{"compound": "Cu-doped Σ5 (001) twist grain boundary in fcc Rh", "system": "solute at the Rh site with the most free volume, 1 atom per 0.72 nm²", "method": "r²SCAN", "remark": "this method missed its lab check", "segregation energy from a substitutional site in bulk Rh (negative if bound) [eV]": -0.18}